When a neutral Mg vacancy (next to 2 Al, 8 Mg and 2 Zn) in Mg6ZnAl [C2/m] (32-atom cell, from the pure elements) is calculated with mBEEF (remark: doubtful: it includes the strain energy of another functional's geometry), the formation energy is 0.80 eV.
When a strontium atom occupying a barium lattice site (Sr_Ba) in BaCu [R-3m] (substituted fraction x = 1/14) is calculated with HSE06, the substitution energy is 0.00 eV.